Simulation summary

At the r²SCAN+rVV10 level, pyridine adsorbed on fluorinated rutile GeO2(110), with 5.6 terminal F and 5.6 bridging F per nm² (coverage 0.93 per nm², intact) (remark: the gap nearly closes, so it's sensitive to the cell and method) shows a shortest nonbonded distance from adsorbate C to surface F of 2.99 Å.